First-principles data

Within EAM (force field), MoTa₃W₅ (space group Imm2) is found to have a speed of sound (shear waves, polycrystal) of 2.575 km s⁻¹ and a θD from the mean sound velocity of 336.9 K. Cd6Zn4Se2TeS7 (space group Pm) was studied in Stillinger-Weber (force field), where its speed of sound (shear waves, polycrystal) equals 2.632 km s⁻¹ and its θD from the mean sound velocity equals 303.1 K.